| compound | space group | method | bulk modulus K [GPa] |
|---|---|---|---|
| Ca2AgGa | Fm-3m | HSE12s | 37 |
| Hf4CN3 | Cmmm, No. 65 | PBEsol | 281 |